B1 Mn1 O3 (space group R-3) was studied in r2SCAN+U, where its volume per atom equals 9.2 Å³/atom.
Within DFT (r2SCAN), YFe2Al3 (space group Cmcm) is found to have a Drude plasma frequency of 3.01 eV, an rms Fermi velocity ⟨v_F²⟩^(1/2) of 4.07 ×10⁵ m/s, a ρ$_{0λ}$ product of 24.7 ×10⁻¹⁶ Ω m², a lowest free-carrier plasma energy of 2.82 eV, a max. plasma freq. of 3.25 eV and a resistivity × MFP along the best axis of 22.9 ×10⁻¹⁶ Ω m².